Q: What does DFT-r2SCAN give for the (101) surface of Nb8Ru [I4/mmm] (12.3 Å film)?
A: The specific surface energy is 2.63 J/m^2.

Task: estimate the DFT-r2SCAN result for LaZnAl [C2/m].
Answer: density of states N(E) averaged over approximately EF ± 0.4 eV 0.500 states/eV per atom, Hill shear modulus 41.25 GPa, polycrystalline Young's modulus (Hill) 99.31 GPa, polycrystalline Poisson's ratio ν (Hill average) 0.204, longitudinal sound speed in the polycrystalline material 4.471 km s⁻¹ and polycrystalline transverse sound velocity 2.727 km s⁻¹